Simulation summary

When the formation of [Zn(C2H4O7P2)(H2O)4]²⁻(aq) and H⁺(aq) from [Zn(C2H5O7P2)(H2O)4]⁻(aq) (ligand, in any protonation state: 1-hydroxyethane-1,1-diphosphonate) is calculated with PBE0-D3(BJ)/SMD//B3LYP-D4 with 12 explicit outer waters (remark: the same calculation in ωB97M-V/SMD missed its lab check; the method's mean absolute error on like measurements is 2.2 log units), the pKa at 25 °C is 6.8. We ran r2SCAN-D4/SMD//B3LYP-D4 with 12 explicit outer waters on the aqueous equilibrium [Pd(OH)5(H2O)]⁻ ⇌ [Pd(OH)6]²⁻ + H⁺ (remark: the same calculation in ωB97M-V/SMD missed its lab check; the method's mean absolute error on like measurements is 2.6 log units) and found that its pKa at 25 °C is 5.9. When the aqueous-phase reaction CH2N4 = CHN4⁻ + H⁺ (ligand, in any protonation state: tetrazolate) is calculated with PBE0-D3(BJ)/SMD//B3LYP-D4 with 12 explicit outer waters (remark: the method's mean absolute error on like measurements is 1.6 log units), the pKa at 25 °C is 3.9. When the acid dissociation [CrF3(H2O)3] ⇌ [CrF3(OH)(H2O)2]⁻ + H⁺ in water is calculated with ωB97M-V/C-PCM//B3LYP-D4 with no outer waters and a literature proton hydration energy (remark: the same calculation in ωB97M-V/SMD missed its lab check; a structure keeps a stray imaginary mode), the pKa at 25 °C is 7.3.